[HSE06 (relaxed in HSE06)] an interstitial N2 molecule in amorphous InGaZnO4 of low density (5.53 g/cm³), at a site beside a void where it rests at charge 0 as an N2 molecule, with N bonded to no metal, and N bonded to no metal, Fermi level at the conduction band minimum, against N2 gas (remark: a learned potential made the glass; not checked against measurements; without dispersion; one site in one model): formation energy (charge 0) = 0.07 eV
[hybrid DFT (HSE06)] alpha-quartz silicon(IV) oxide (space group P3₂21, #154), interstitial Cu, charge 0, spin 1/2, about C2 symmetry, nucleus: O with 2 Si at 1.61 to 1.62 Å, 3.35 Å from the atom with the most spin, mean of 2 alike (remark: this charge is never the stable one): net p spin on the atom (in its PAW sphere) = 0.002 electrons